Computed values

* Co7Si18 [#12]: RPBE (remark: +1.26 eV and +1.45 eV on other faces) RPBE adsorption energy difference E_ads(H) − E_ads(S) 1.12 eV